Task: estimate the r2SCAN with half a core hole result for an O atom (neighbours Ga at 1.83 Å (which has 4 O), Ga at 2.01 Å (5 O), Ga at 2.10 Å (5 O); 2.22 Å from the defect) at an O vacancy (charge +2; the missing O was bonded to 3 Ga; nearest metals Ga at 1.8 Å, Ga at 2.5 Å, Ga at 2.5 Å, Ga at 2.5 Å and Ga at 3.1 Å) in Ga₂O₃ in the amorphous phase (remark: such values missed their lab check; a learned potential made the glass; includes a lasting rearrangement of the glass).
Answer: O K-edge XAS onset shift vs. the same atom in the defect-free structure -0.39 eV and ΔE_centroid (O K-edge XAS, relative to the same atom without the defect) -0.53 eV

Task: estimate the LAK with a full core hole on r2SCAN geometries result for an O atom (neighbours Ga at 1.75 Å (which has 3 O), Zn at 1.98 Å (5 O), Zn at 2.01 Å (4 O); 3.06 Å from the defect) at an O vacancy (charge +2; the missing O was bonded to 2 Ga and 1 Zn; nearest metals Ga at 2.3 Å, Ga at 2.8 Å, Zn at 3.4 Å and In at 4.0 Å) in low-density a-InGaZnO₄ model with ρ = 5.24 g·cm⁻³ (remark: such values missed their lab check; a learned potential made the glass).
Answer: O K-edge XAS onset shift vs. the same atom in the defect-free structure -2.09 eV and ΔE_centroid (O K-edge XAS, relative to the same atom without the defect) -0.46 eV

Task: estimate the LAK with a full core hole on r2SCAN geometries result for an O atom (neighbours Ga at 1.90 Å (which has 4 O), Ga at 1.90 Å (4 O), Ga at 1.95 Å (4 O); 2.37 Å from the defect) at an O vacancy (charge +2; the missing O was bonded to 2 Ga and 2 Zn; nearest metals Ga at 2.2 Å, Zn at 2.4 Å, Ga at 2.4 Å, Zn at 2.7 Å and Zn at 2.8 Å) in amorphous Ga-Zn mixed oxide with a molar Ga-to-Zn ratio of 2:1 (remark: such values missed their lab check; a learned potential made the glass).
Answer: O K-edge XAS onset shift vs. the same atom in the defect-free structure -0.03 eV and ΔE_centroid (O K-edge XAS, relative to the same atom without the defect) -0.01 eV

Q: What does LAK with a full core hole on r2SCAN geometries give for an O atom (of a hydroxyl; neighbours Ga at 2.01 Å (which has 5 O), Zn at 2.14 Å (4 O), In at 2.33 Å (6 O); H at 0.985 Å; 0.98 Å from the defect) at interstitial H (charge +1; as a hydroxyl; nearest metals Ga at 2.5 Å, Zn at 2.7 Å, In at 2.8 Å, Ga at 3.4 Å and Ga at 3.4 Å) in amorphous multicomponent oxide with In, Ga and Zn cations in a mole ratio of 1:3:2 (remark: such values missed their lab check; a learned potential made the glass)?
A: The O K-edge XAS onset shift vs. the same atom in the defect-free structure is 1.77 eV and the ΔE_centroid (O K-edge XAS, relative to the same atom without the defect) is 0.65 eV.

Task: estimate the LAK with a full core hole on r2SCAN geometries result for an O atom (neighbours Ga at 1.88 Å (which has 4 O), In at 2.08 Å (5 O), Zn at 2.16 Å (4 O), In at 2.28 Å (6 O); 2.06 Å from the defect) at an O vacancy (charge +2; the missing O was bonded to 1 In, 1 Ga and 1 Zn; nearest metals Zn at 1.8 Å, Ga at 2.0 Å, In at 2.6 Å, In at 3.3 Å and In at 3.4 Å) in amorphous multicomponent oxide with In, Ga and Zn cations in a mole ratio of 3:1:2 (remark: such values missed their lab check; a learned potential made the glass; the structure isn't a minimum in HSE06).
Answer: O K-edge XAS onset shift vs. the same atom in the defect-free structure -0.20 eV and ΔE_centroid (O K-edge XAS, relative to the same atom without the defect) -0.42 eV

Task: estimate the r2SCAN with a full core hole result for an O atom (neighbours Zn at 2.01 Å (which has 4 O), Zn at 2.04 Å (5 O), In at 2.12 Å (5 O), In at 2.15 Å (5 O); 2.12 Å from the defect) at an O vacancy (charge +2; the missing O was bonded to 1 In, 1 Ga and 2 Zn; nearest metals Zn at 1.8 Å, In at 2.1 Å, Zn at 2.5 Å, Ga at 2.7 Å and Zn at 3.1 Å) in amorphous multicomponent oxide with In, Ga and Zn cations in a mole ratio of 2:1:3 (remark: such values missed their lab check; a learned potential made the glass; includes a lasting rearrangement of the glass).
Answer: O K-edge XAS onset shift vs. the same atom in the defect-free structure 0.15 eV and ΔE_centroid (O K-edge XAS, relative to the same atom without the defect) 0.62 eV

Task: estimate the r2SCAN with half a core hole result for an O atom (neighbours Zn at 1.93 Å (which has 3 O), In at 2.19 Å (6 O), In at 2.20 Å (6 O), In at 2.32 Å (5 O); 2.56 Å from the defect) at an O vacancy (charge +2; the missing O was bonded to 2 In and 2 Zn; nearest metals Zn at 2.4 Å, In at 2.5 Å, Zn at 2.7 Å, In at 2.8 Å and Zn at 2.9 Å) in amorphous In-Zn mixed oxide with a molar In-to-Zn ratio of 1:1 (remark: such values missed their lab check; a learned potential made the glass).
Answer: O K-edge XAS onset shift vs. the same atom in the defect-free structure -0.08 eV and ΔE_centroid (O K-edge XAS, relative to the same atom without the defect) -0.02 eV

Q: What does r2SCAN with half a core hole give for an O atom (neighbours Zn at 1.94 Å (which has 4 O), Zn at 1.95 Å (4 O), Zn at 1.97 Å (3 O), Zn at 2.01 Å (3 O); 2.65 Å from the defect) at an O vacancy (charge 0; the missing O was bonded to 4 Zn; nearest metals Zn at 1.5 Å, Zn at 1.8 Å, Zn at 2.0 Å, Zn at 2.4 Å and Zn at 3.2 Å) in amorphous In-Zn mixed oxide with a molar In-to-Zn ratio of 1:5 (remark: such values missed their lab check; a learned potential made the glass)?
A: The O K-edge XAS onset shift vs. the same atom in the defect-free structure is -0.34 eV and the ΔE_centroid (O K-edge XAS, relative to the same atom without the defect) is -0.23 eV.

Q: What does LAK with a full core hole on r2SCAN geometries give for an O atom (neighbours In at 2.05 Å (which has 5 O), In at 2.06 Å (5 O), In at 2.16 Å (6 O); 2.6 Å from the defect) at an O vacancy (charge +2; the missing O was bonded to 4 In; nearest metals In at 2.3 Å, In at 2.4 Å, In at 2.5 Å, In at 2.8 Å and In at 3.0 Å) in amorphous In-Ga mixed oxide with a molar In-to-Ga ratio of 2:1 (remark: such values missed their lab check; a learned potential made the glass)?
A: The O K-edge XAS onset shift vs. the same atom in the defect-free structure is -0.24 eV and the ΔE_centroid (O K-edge XAS, relative to the same atom without the defect) is 0.01 eV.

Q: What does r2SCAN with half a core hole give for an O atom (neighbours In at 2.06 Å (which has 5 O), In at 2.09 Å (6 O), In at 2.09 Å (6 O); 2.95 Å from the defect) at an O vacancy (charge 0; the missing O was bonded to 4 In; nearest metals In at 1.7 Å, In at 2.0 Å, In at 2.5 Å, In at 2.9 Å and Zn at 3.7 Å) in amorphous multicomponent oxide with In, Ga and Zn cations in a mole ratio of 10:1:1 (remark: such values missed their lab check; a learned potential made the glass)?
A: The O K-edge XAS onset shift vs. the same atom in the defect-free structure is -0.43 eV and the ΔE_centroid (O K-edge XAS, relative to the same atom without the defect) is -0.11 eV.

Q: What does r2SCAN with half a core hole give for the O atom (of those within 4 Å) whose 1s level changes most at an O vacancy (charge +2) in amorphous In-Ga-Zn oxide (In:Ga:Zn = 1:1:2) (remark: such values missed their lab check; a learned potential made the glass; some sites aren't minima in HSE06; most sites include a lasting rearrangement of the glass)?
A: The chemical shift of the O K-edge NEXAFS onset from the same atom's defect-free value, mean across the 3 sites with 2 In and 2 Zn in the first coordination shell is 0.08 eV, the ΔE_onset(O K-edge), defect minus pristine at the same atom, mean of 3 sites bonded to 1 In, 1 Ga and 1 Zn is -0.40 eV, the ΔE_onset(O K-edge), defect minus pristine at the same atom, mean of 5 sites bonded to 1 In, 1 Ga and 2 Zn is -0.36 eV, the average shift in the center of gravity of the O K-edge absorption spectrum relative to the same atom without the defect (35 sites) is -0.09 eV, the shift of the intensity-weighted mean energy of the oxygen K-edge absorption from the same atom's defect-free value, minimum over 35 sites is -0.73 eV and the O K-edge absorption centroid shift relative to the same atom without the defect, maximum over 35 sites is 0.66 eV.

Task: estimate the LAK with a full core hole on r2SCAN geometries result for an O atom (neighbours Zn at 1.90 Å (which has 4 O), Zn at 1.94 Å (3 O), Zn at 2.01 Å (4 O), Zn at 2.06 Å (3 O); 2.82 Å from the defect) at an O vacancy (charge 0; the missing O was bonded to 4 Zn; nearest metals Zn at 1.5 Å, Zn at 1.7 Å, Zn at 2.0 Å, Zn at 2.1 Å and Zn at 2.8 Å) in amorphous Ga-Zn oxide (Ga:Zn = 1:5) (remark: such values missed their lab check; a learned potential made the glass).
Answer: O K-edge XAS onset shift vs. the same atom in the defect-free structure -0.18 eV and ΔE_centroid (O K-edge XAS, relative to the same atom without the defect) 0.00 eV